Simulation summary

GGA-PBEsol predicts that GaAlAg2Te4 (Pc) has a volume per atom of 30 A^3/atom.

DFT-LDA gives a Ga dopant on an Al site (GaAl) in Al2Zr2Si2C5 (R-3m) (doped with 12.5% gallium) (remark: doubtful: differences from other cells or methods may come from unequal k-meshes, smearings or other settings) an electronic density of states near the Fermi level (within about 0.4 eV) of 0.133 states/eV per atom.

GGA-PBEsol gives MnLiNaI4 (I-4) a net magnetization of 0.7 μB/atom.

PET-MAD-S 1.6 (machine-learned potential) gives Mg3Hf3Zr (P63/m) (remark: without LO-TO splitting) a top zone-centre optical mode of 264 cm-1.

GGA-PBEsol gives AlFeMnTi (F-43m) a θD from elastic constants of 561.8 K.

r²SCAN gives the (11-20) GaNb4C2P surface (P-6m2) (8.0 Å thick film) an electron work function of 3.8 eV.

SevenNet-l3i5 (machine-learned potential) predicts that Ru3CoEu2Si4 (C222) has a formation energy from the elements of -0.7 eV atom⁻¹.

GGA-PBEsol gives the (010) La4N2SSe2 surface (C2/m) (4.0 Å thick film) an E_vac − E_CBM of 2.0 eV.